Calculated properties

| Formula | System | Theory | Remark | Infrared band strength per cell for out-of-plane polarisation [km/mol] |
|---|---|---|---|---|
| (101) surface of α-cristobalite SiO2 with 4.9 Q³ silanols/nm² | band of the rock of CH3 bonded to Si (the highest in wavenumber of 3 such; 3 modes per cell) at the reacting site before the step O-SiMe3* + HfCl4 → O-HfCl3* + SiMe3Cl (earlier: SiMe3(NMe2) binds at O-H and loses NMe2 as HNMe2), 1.6 nm² per periodic cell | GGA-PBEsol | not checked against measurements | 40 |
| Si(100)-(2×1), with one H on each dimer atom | band of the C-C stretch of CH3 bonded to C (mixed with the symmetric N-C stretch of CH2 bonded to C and N; the 2nd highest in wavenumber of 3 such; one mode per cell) at the reacting site after the step Si-H* + Hf(NEt2)4 → Si-Hf(NEt2)3* + HNEt2, 1.2 nm² cell | rev-vdW-DF2 | not checked against measurements; the product may have lower forms | 0.0 |
| β-Si3N4(0001) with 6.0 NH2 and 6.0 NH per nm² | band of the Si-Cl stretch of Cl bonded to Si (one mode per cell) at the reacting site after the step N-H* + SiMe3Cl → N-SiMe2Cl* + CH4, 1.5 nm² cell | GGA-PBEsol | not checked against measurements; the product may have lower forms; less sure, as it couples to atoms that were held | 9.6 |